Simulation summary

Within HSE06, InZn3AgSe5 (space group P1) is found to have a theoretical bandgap energy of 1.74 eV.
Within HSE06, AgAuPtTi (space group I-4m2) is found to have a theoretical bandgap energy of 0.00 eV.